Computed values

When a Hf atom (bonded to 3 N and H, and to 2 N of the surface) of adsorbed HfCp(NMe2)3 (with a ligand detached from its metal) on bare AlN(10-10) (coverage 0.59 per nm²) is calculated with r2SCAN ΔSCF on r2SCAN+rVV10 geometries (remark: not checked against measurements; partly dissociated, with a bond stretched by over 18%; at best metastable, as a reacted form is lower; less sure for a transition metal in a compound), the Hf 4f7/2 core-level shift relative to Hf bonded to 3 N and 5 C in gas-phase HfCp(NMe2)3 is 1.05 eV, the initial-state part of the Hf 4f7/2 shift (relative to Hf bonded to 3 N and 5 C in gaseous HfCp(NMe2)3) is 2.17 eV and the final-state (screening) part of the Hf 4f7/2 shift (relative to Hf bonded to 3 N and 5 C in gaseous HfCp(NMe2)3) is -1.12 eV. When a surface Hf atom (bonded to 5 O, and to Cl of the adsorbate; 0.9 Å below the adsorbate-free surface's top heavy atom) beside intact adsorbed Si2Cl6 on bare m-HfO2(001) surface (surface concentration Γ = 0.95 nm⁻²) is calculated with HSE06 ΔSCF on r2SCAN+rVV10 geometries (remark: its lab check passed, but had no case like this; the surface is metastable, as it has a lower form; at best metastable, as a reacted form is lower; less sure for a transition metal in a compound), the binding energy offset of the hafnium 4f7/2 photoemission peak from the substrate's own peak is 0.18 eV. We ran PBEsol ΔSCF on r2SCAN+rVV10 geometries on a Hf atom (bonded to 4 O, and to 2 O of the surface) of intact adsorbed Hf(OtBu)4 on a-Al2O3 (7.2 OH/nm²) (surface concentration Γ = 0.45 nm⁻²) (remark: not checked against measurements; one small patch, and a learned potential made the glass; the surface is metastable, as it has a lower form; partly dissociated, with a bond stretched by over 18%; a bond of the surface opens; less sure for a transition metal in a compound) and found that its core-level Hf 4f7/2 binding-energy shift (relative to Hf bonded to 4 O in gaseous Hf(OtBu)4) is 0.37 eV. When a Hf atom (bonded to 4 I, and to 3 Si and 4 Ni of the surface) of intact adsorbed HfI4 on pristine NiSi(010) in the Pnma setting with b as the smallest lattice parameter (surface concentration Γ = 0.89 nm⁻²) is calculated with r2SCAN ΔSCF on r2SCAN+rVV10 geometries (remark: not checked against measurements; the thin slab distorts; the surface is metastable, as it has a lower form; partly dissociated, with a bond stretched by over 18%; at best metastable, as a reacted form is lower; less sure for a transition metal in a compound), the work-function-corrected Hf 4f7/2 binding energy shift vs. Hf with 4 bonded I neighbours in HfI4 vapour (Φ of the adsorbate-free surface added) is -3.16 eV, the initial-state Hf 4f7/2 binding energy shift (vs. Hf bound to 4 I in gaseous HfI4, work function of the adsorbate-free surface added) is -0.71 eV and the final-state (FS) term of the Hf 4f7/2 CLS (ref. Hf bound to 4 I in HfI4 gas, adsorbate-free surface WF added) is -2.45 eV. We ran HSE06 ΔSCF on r2SCAN+rVV10 geometries on a Hf atom (bonded to 3 N and 5 C, and to O of the surface) of intact adsorbed HfCp(NMe2)3 on C-type (bixbyite) In2O3(111) without adsorbates (surface concentration Γ = 0.56 nm⁻²) (remark: not checked against measurements; at best metastable, as a reacted form is lower; less sure for a transition metal in a compound) and found that its Hf 4f7/2 core-level shift relative to Hf bonded to 3 N and 5 C in gas-phase HfCp(NMe2)3 is 1.11 eV. We ran PBEsol ΔSCF on r2SCAN+rVV10 geometries on a Hf atom (in C6H17HfN2O; bonded to 2 N and O, and to 2 O of the surface) of the adsorbed product of the step O-Hf(NEtMe)3* + H2O → O-Hf(NEtMe)2(OH)* + HNEtMe (earlier: Hf(NEtMe)4 binds at O-H and loses NEtMe as HNEtMe) on hydroxylated monoclinic ZrO2 (-111) facet with 4.5 μ-OH groups per nm² (surface concentration Γ = 0.75 nm⁻²) (remark: not checked against measurements; the product may have lower forms; less sure for a transition metal in a compound) and found that its hafnium 4f7/2 photoemission binding-energy shift ΔE_b, referenced to Hf bound to 4 N in tetrakis(ethylmethylamino)hafnium gas is 0.18 eV. When a Hf atom (in a molecule with no bond to the surface; bonded to O and 11 C) of intact adsorbed Hf(MeCp)2Me(OMe) on low-cristobalite SiO2 (101) facet carrying trimethylsilyloxy groups at 2.4/nm² and OH at 2.4/nm² (surface concentration Γ = 0.61 nm⁻²) is calculated with HSE06 ΔSCF on r2SCAN+rVV10 geometries (remark: not checked against measurements; one of several forms of this termination; less sure for a transition metal in a compound), the core-level Hf 4f7/2 binding-energy shift (relative to Hf bonded to O and 11 C in gaseous Hf(MeCp)2Me(OMe)) is -0.71 eV.